Computed values

1. rhombohedral Y8Sb3Te4S [R-3m], Sn-on-Sb substitution (SnSb), 1 in 6: DFT (r2SCAN) a-axis length 8.621 Å, cell parameter along the c axis 21.36 Å, mean dopant–neighbour distance over the 6 closest atoms 2.992 Å, volumetric strain based on volume per atom 0.211 %
2. Be3N2, (10-10)-oriented slab, about 7 Å thick, with Zn for the outermost Be: DFT (PBEsol) EA 2.7 eV
3. tetragonal Ni2HfGe2 [I4/mmm]: hybrid DFT (HSE06) near-Fermi-level density of states (DOS, window half-width ≈ 0.4 eV) 0.373 states/eV per atom
4. trigonal Ti6Bi2N [P-3m1], neutral H interstitial defect (H_i), 27-atom cell: DFT (r2SCAN) near-Fermi-level density of states (DOS, window half-width ≈ 0.4 eV) 0.880 states/eV per atom
5. rhombohedral CaB2GeO6 [R-3], Cr-on-Ge substitution (CrGe), 1 in 4: hybrid DFT (HSE06) energy of substitution -0.2 eV
6. Sn2Ge3Te5 [R3m]: rVV10 stiffness matrix element C13 21.36 GPa, stiffness matrix element C33 36.94 GPa, stiffness matrix element C44 21.25 GPa, ν_VRH 0.253
7. rhombohedral La2PtSe [R-3m]: hybrid DFT (HSE06) near-Fermi-level density of states (DOS, window half-width ≈ 0.4 eV) 0.567 states/eV per atom
8. tetragonal Pt2NiAg [P4/mmm]: MACE-MPA-0 (machine-learned potential) volume 15 Å^3/atom
9. rhombohedral Ti4Rh3 [R-3], neutral C interstitial defect (C_i), 28-atom cell: optB88-vdW near-Fermi-level density of states (DOS, window half-width ≈ 0.4 eV) 0.999 states/eV per atom
10. triclinic PdPt11Te6 [P1], close pair: hybrid DFT (HSE06) near-Fermi-level density of states (DOS, window half-width ≈ 0.4 eV) 0.372 states/eV per atom
11. monoclinic Hf2Zr5C3N4 [Cm], neutral Zr vacancy defect (VZr) (site 1 of 5), 42-atom cell: DFT (r2SCAN) near-Fermi-level density of states (DOS, window half-width ≈ 0.4 eV) 0.214 states/eV per atom
12. In3SbTe2 [P-3m1], (10-10) surface, 7.5 Å film: HISS calculated Eg^dir 0.731 eV
13. cubic NbMnIrAl(110) surface [F-43m], 8.6 Å film: DFT (PBEsol) E_vac − EF 4.7 eV
14. monoclinic Ga4AlN3P2(100) surface [C2], 11.5 Å film: DFT (r2SCAN) ionisation energy 5.6 eV
15. Pd3In [P63/mmc]: DFT (r2SCAN) near-Fermi-level density of states (DOS, window half-width ≈ 0.4 eV) 0.738 states/eV per atom
16. cubic Cs2NaCrF6(110) surface [Fm-3m], 9.2 Å film: hybrid DFT (HSE06) calculated Eg 5.1 eV
17. trigonal NbMoSe3Te [P-3m1], As-on-Se substitution (AsSe) (site 3 of 3), 1 in 18: r2SCAN+rVV10 energy of substitution 1.4 eV
18. Ti4NiGaN2 [P-6m2]: DFT-LDA near-Fermi-level density of states (DOS, window half-width ≈ 0.4 eV) 0.640 states/eV per atom
19. orthorhombic LaIrGa3 [Fmm2]: rMS-RPBEl volume 20 Å^3/atom
20. tetragonal LaNb2Al4 [I4/mmm], vanadium-on-Nb substitution, 1 in 8: PET-OMat-S (machine-learned potential) energy of substitution 0.5 eV
21. hexagonal BaZnGa(11-20) surface [P6_3/mmc], 4.4 Å film: PET-OMat-S (machine-learned potential) surface formation energy 0.5 J/m²
22. rhombohedral BaLa2RuO6 [R-3], neutral La vacancy defect (VLa), 40-atom cell: vdW-DF2 total spin moment per cell 11 μB, maximum site-projected spin moment 1.901 μB
23. tetragonal TaMo2CrN2 [P4mm]: hybrid DFT (HSE06) (remark: doubtful) maximum site-projected spin moment 2.460 μB
24. monoclinic Lu4Te3SO3 [C2]: MACE-MPA-0 (machine-learned potential) highest zone-center phonon frequency of the computed cell 486.1 cm^-1
25. epsilon-TiO, Li-on-Ti substitution (LiTi) (3-fold site), 1 in 18: r2SCAN+rVV10 energy of substitution 1.7 eV
26. tetragonal TaRhAl2 [P4/mmm], Ti-on-Ta substitution (TiTa), 1 in 8: DFT (r2SCAN) near-Fermi-level density of states (DOS, window half-width ≈ 0.4 eV) 0.306 states/eV per atom
27. hexagonal Sc2RuAl3(10-10) surface [P6_3/mmc], 13.7 Å film: mBEEF E_vac − EF 3.6 eV
28. cubic Ti2Ni [Fd-3m], Nb-on-Ti substitution (NbTi) (6-fold site), 1 in 16: rev-vdW-DF2 near-Fermi-level density of states (DOS, window half-width ≈ 0.4 eV) 1.481 states/eV per atom
29. tetragonal ordered Ta1.5Nb0.5Mo [P4/mmm], neutral Nb antisite on the Ta site (NbTa) (14-fold site), 24-atom cell: SG4 near-Fermi-level density of states (DOS, window half-width ≈ 0.4 eV) 0.996 states/eV per atom
30. orthorhombic CrMoAg6S8 [Amm2]: DFT (r2SCAN) maximum site-projected spin moment 2.006 μB
31. cubic NaMoF6(001) surface [Fm-3m], 4.2 Å film: hybrid DFT (HSE06) maximum site-projected spin moment 0.600 μB
32. monoclinic ScBi2Se4Cl [C2/m]: hybrid DFT (HSE06) calculated Eg 1.8 eV